Computed values

We ran r2SCAN+rVV10 on substitutional titanium on the vanadium site (site 6 of 6) in MgV2O4 (magnesium vanadium oxide) [P3m1, no. 156] (1 out of 12) and found that its density of states within about 0.4 eV of the Fermi level is 0.361 states/eV per atom, its spin polarisation near the Fermi level is 99.51 %, its net spin moment of the cell is 23 μB and its largest spin moment on one atom is 1.806 μB.
We ran PBEsol on a neutral lithium interstitial in Ga6N3P2As [Pm, no. 6] (24-atom simulation cell) and found that its density of states within about 0.4 eV of the Fermi level is 0.129 states/eV per atom.
We ran TM on a neutral molybdenum-site vacancy (next to 6 As, 3 Mo and 2 Nb) in NbMo3As6 (niobium molybdenum arsenide) [Cm, no. 8] (30-atom simulation cell) and found that its density of states within about 0.4 eV of the Fermi level is 0.437 states/eV per atom.
When Ni substituting for Co in Mo3Co [Pm-3n] (1 in 8) is calculated with r2SCAN, the density of states within about 0.4 eV of the Fermi level is 0.886 states/eV per atom, the spin polarisation near the Fermi level is -18.22 %, the net spin moment of the cell is 14.7 μB and the largest spin moment on one atom is 1.605 μB.
We ran r2SCAN on substitutional lithium on the tungsten site in tungsten diphosphide [Cmc21, no. 36] (1 out of 12) and found that its density of states within about 0.4 eV of the Fermi level is 0.204 states/eV per atom.
When Mn2Ge (manganese germanide) [I4/mmm, no. 139] is calculated with AM05, the density of states within about 0.4 eV of the Fermi level is 1.007 states/eV per atom, the spin polarisation near the Fermi level is 21.37 % and the largest spin moment on one atom is 2.308 μB.
We ran rSCAN on a neutral B interstitial in Mg2IrCu3 [R-3m] (24-atom cell) and found that its density of states within about 0.4 eV of the Fermi level is 0.327 states/eV per atom.
We ran MS-PBEl on Ti3Ir3SiGe2 [P-62m, no. 189] and found that its density of states within about 0.4 eV of the Fermi level is 0.652 states/eV per atom.
When Ca2ScPt4Si3 (calcium scandium platinum silicide) [C222, no. 21] is calculated with HSE06, the density of states within about 0.4 eV of the Fermi level is 0.420 states/eV per atom.
We ran r2SCAN on substitutional cadmium on the indium site in Hf3InN2 (hafnium indium nitride) [P63/mmc, no. 194] (1 out of 6) and found that its density of states within about 0.4 eV of the Fermi level is 0.438 states/eV per atom.
We ran PBEsol on substitutional tantalum on the titanium site in TiRh4Zn2Al intermetallic [P4/mmm, no. 123] (1 out of 4) and found that its density of states within about 0.4 eV of the Fermi level is 0.227 states/eV per atom.
We ran r2SCAN on Sr5Pd2Sn intermetallic [Fmmm, no. 69] and found that its density of states within about 0.4 eV of the Fermi level is 0.563 states/eV per atom.
When La2RhNi3Si4 (lanthanum rhodium nickel silicide) [P-4m2, no. 115] is calculated with WC, the density of states within about 0.4 eV of the Fermi level is 0.586 states/eV per atom.
We ran r2SCAN+D3(BJ) on Te6As3P5 [Pm] and found that its density of states within about 0.4 eV of the Fermi level is 0.192 states/eV per atom.
When neutral molybdenum on the tungsten site (14-fold site) in TaW2Mo intermetallic [P4mm, no. 99] (32-atom simulation cell) is calculated with PBEsol, the density of states within about 0.4 eV of the Fermi level is 0.443 states/eV per atom.
When VRuIr6 [P4/mmm] is calculated with HSE06, the density of states within about 0.4 eV of the Fermi level is 0.640 states/eV per atom.
When palladium(II) selenide [P42/mmc, no. 131] is calculated with rSCAN, the density of states within about 0.4 eV of the Fermi level is 0.449 states/eV per atom.
When Sc5Pd2Au intermetallic [I4/mcm, no. 140] is calculated with PBEsol, the density of states within about 0.4 eV of the Fermi level is 1.154 states/eV per atom.
When a neutral arsenic-site vacancy (site 1 of 2) in Sc4As3Se [Cmmm, no. 65] (32-atom simulation cell) is calculated with r2SCAN, the density of states within about 0.4 eV of the Fermi level is 0.324 states/eV per atom.
When ordered Ag3In0.5Al0.5 [P4/mmm, no. 123] is calculated with PBEsol+D3(BJ), the density of states within about 0.4 eV of the Fermi level is 0.309 states/eV per atom.
When substitutional cadmium on the aluminum site in NbNiAl2 intermetallic [P4/mmm, no. 123] (1 out of 16) is calculated with r2SCAN+rVV10, the density of states within about 0.4 eV of the Fermi level is 0.392 states/eV per atom.
We ran rVV10 on Sc4MoAl3 intermetallic [I4/mmm, no. 139] and found that its density of states within about 0.4 eV of the Fermi level is 0.705 states/eV per atom.
When La5Ni2Sb (lanthanum nickel antimonide) [Fmmm, no. 69] is calculated with HSE06, the density of states within about 0.4 eV of the Fermi level is 0.892 states/eV per atom.
We ran PBEsol on Y6AsBi4Sb [C2] and found that its density of states within about 0.4 eV of the Fermi level is 0.182 states/eV per atom and its energy of mixing from Y6AsSb5 and Y6AsBi5 in the C2/m structure is 1.701 meV/atom.